| Compound | Symmetry | System | Method | Remark | Density of states within about 0.2 eV of the Fermi level [states/eV per atom] |
|---|---|---|---|---|---|
| Ag3O4 | - | (010)-oriented slab, approximately 9 Å thick, with C on the outermost O sites | DFT-PBEsol | - | 0.398 |
| (100) TaW4 surface | I4/m | t_film = 7.1 Å | r2SCAN+SOC | - | 0.762 |
| HfNiP | Pnma | (010) surface, 5.5 Å film | DFT-PBEsol | - | 0.806 |
| (010) AuV surface | P21/m | t_film = 8.2 Å | r2SCAN+SOC | - | 0.726 |
| NiRu4 | Immm | - | vdW-DF-cx | - | 0.980 |
| (11-20) Ba2Pt surface | R-3m | t_film = 11.3 Å | TM | - | 0.689 |
| LaPd2RhSn3Y2 | Amm2 | - | HSE03 | - | 0.399 |
| (11-20) AgCrTe2 surface | R-3m | t_film = 3.9 Å | r2SCAN+SOC | doubtful | 0.342 |